| Compound | Space group | Case | Method | Remark | Result |
|---|---|---|---|---|---|
| NiAl (nickel monoaluminide) | No. 221 | relaxed [100] tensile loading at a fixed hydrostatic pressure of −2 GPa, stress and strain measured from equilibrium at that pressure | r2SCAN | - | minimum eigenvalue of the acoustic tensor at 35% tensile strain 10.0 GPa; minimum eigenvalue of the acoustic tensor at 37.5% tensile strain 1.6 GPa |
| AlN (aluminum nitride) | No. 216 | (111)[-1-12] shear loading, all other σij = 0 | r2SCAN | past the first instability in r2SCAN | stiffness of the softest long-wavelength acoustic mode at a shear strain of 21% -8.3 GPa; stiffness of the softest long-wavelength acoustic mode at a shear strain of 31.5% -46.3 GPa |
| WSi2 (tungsten disilicide) | No. 139 | C11b structure, uniaxial tension along [111], all other stress components relaxed | r2SCAN | - | minimum eigenvalue of the acoustic tensor at 10% tensile strain 108.4 GPa |
| CdTe | F-43m | in shear on (110) along [001], other stresses relaxed | r2SCAN | - | stiffness of the softest long-wavelength acoustic mode at a shear strain of 24.5% 0.3 GPa |
| W5Si3 | I4/mcm | W5Si3-type structure, in tension along [001], other stresses relaxed | r2SCAN | - | minimum eigenvalue of the acoustic tensor at 5% tensile strain 78.4 GPa |
| BeSe (beryllium selenide) | No. 216 | (111)[11-2] shear loading, all other σij = 0 | r2SCAN | - | stiffness of the softest long-wavelength acoustic mode at a shear strain of 42% 6.4 GPa |
| HfS2 | P-3m1 | 1T polytype, in tension along [10-10], other stresses relaxed | r2SCAN+rVV10 | - | minimum eigenvalue of the acoustic tensor at 12.5% tensile strain 6.7 GPa |
| AlAs (aluminum arsenide) | No. 216 | relaxed [100] tensile loading at a fixed hydrostatic pressure of 8 GPa, with the pressurized crystal as the stress and strain reference | r2SCAN | - | minimum eigenvalue of the acoustic tensor at 17.5% tensile strain 3.2 GPa; minimum eigenvalue of the acoustic tensor at 20% tensile strain 0.7 GPa |
| Al3Sc (scandium trialuminide) | No. 221 | L1_2 phase, under uniaxial tensile stress along [211] | r2SCAN | past the first instability in r2SCAN | minimum eigenvalue of the acoustic tensor at 17.5% tensile strain 16.5 GPa; minimum eigenvalue of the acoustic tensor at 20% tensile strain 11.6 GPa |
| GaSb | F-43m | under a constant hydrostatic tension of 2 GPa, in tension along [111], other stresses relaxed, stress and strain counted from the hydrostatic state | r2SCAN | - | minimum eigenvalue of the acoustic tensor at 12.5% tensile strain 12.8 GPa |
| TaAl3 (tantalum trialuminide) | No. 139 | D0₂₂ type, tensile loading along [001] superimposed on 4 GPa hydrostatic pressure held fixed, remaining stresses relaxed, stress and strain referred to the pressurized reference state | r2SCAN | past the first instability in r2SCAN | minimum eigenvalue of the acoustic tensor at 17.5% tensile strain 28.6 GPa; minimum eigenvalue of the acoustic tensor at 20% tensile strain 18.8 GPa; minimum eigenvalue of the acoustic tensor at 22.5% tensile strain 7.7 GPa |
| IrO2 (iridium oxide) | No. 136 | rutile structure, uniaxial tensile stress along [110] | r2SCAN | - | minimum eigenvalue of the acoustic tensor at 10% tensile strain 28.2 GPa; minimum eigenvalue of the acoustic tensor at 12.5% tensile strain 26.6 GPa |
| ZrN | Fm-3m | under a constant hydrostatic tension of 2 GPa, in tension along [100], other stresses relaxed, stress and strain counted from the hydrostatic state | r2SCAN | past the first instability in r2SCAN | minimum eigenvalue of the acoustic tensor at 10% tensile strain 63.5 GPa |
| Si (silicon) | No. 194 | hexagonal-diamond structure, in tension along [2-1-10], other stresses relaxed | r2SCAN | - | minimum eigenvalue of the acoustic tensor at 20% tensile strain 17.5 GPa |
| NbSi2 (niobium disilicide) | No. 180 | C40 phase, pure shear stress on the (0001) plane in the [01-10] direction | r2SCAN | - | stiffness of the softest long-wavelength acoustic mode at a shear strain of 19.7% 33.1 GPa |
| SiC | F-43m | in tension along [210], other stresses relaxed | r2SCAN | - | minimum eigenvalue of the acoustic tensor at 22.5% tensile strain 22.9 GPa |